1. CdZn5O6 (Cm): HSE06 calculated E_gap 2.03 eV
2. Li₅PS₄Cl₂ (Amm2): PBE calculated E_gap 2.67 eV
3. Mg2ZnO3 (P-3m1), +1% uniaxial strain along [0001]: HSE06@PBE calculated E_gap 4.60 eV
4. Zr₂SnPtS₈, ultrathin sheet, on the lattice of Zr2SnPtSe8: PW91 calculated E_gap 0.99 eV